Calculated properties

tetragonal MgCdZn2S4 (I-42m)
functional: DFT-r2SCAN
shear modulus: 25 GPa
Young's modulus: 68 GPa

Ga3Te (R-3m)
functional: r2SCAN+rVV10
shear modulus: 23 GPa
Young's modulus: 60 GPa

monoclinic Cu2NiSiO5 (C2/m)
functional: DFT-r2SCAN
shear modulus: 49 GPa
Young's modulus: 131 GPa

LiHg2GaS4 (I-4)
functional: r2SCAN+rVV10
shear modulus: 19 GPa
Young's modulus: 51 GPa

orthorhombic Ti4BN2 (Cmcm)
functional: DFT-r2SCAN
shear modulus: 148 GPa
Young's modulus: 365 GPa

cubic NbRuBe4 (F-43m)
functional: DFT-r2SCAN
shear modulus: 144 GPa
Young's modulus: 347 GPa

hexagonal ZrBeB (P-6m2)
functional: DFT-r2SCAN
shear modulus: 161.2 GPa
Young's modulus: 371 GPa

monoclinic potassium hexabromotellurate
functional: r2SCAN+rVV10
shear modulus: 6 GPa
Young's modulus: 15 GPa

orthorhombic HfTi3N (Pmn21)
functional: DFT-r2SCAN
shear modulus: 62 GPa
Young's modulus: 163 GPa

HfNiSi (Pnma)
functional: DFT-r2SCAN
shear modulus: 115 GPa
Young's modulus: 285 GPa

cubic TiCo7 (Fm-3m)
functional: DFT-PBEsol
shear modulus: 102 GPa
Young's modulus: 264 GPa

cubic perovskite cesium calcium bromide
functional: r2SCAN+rVV10
shear modulus: 14 GPa
Young's modulus: 35 GPa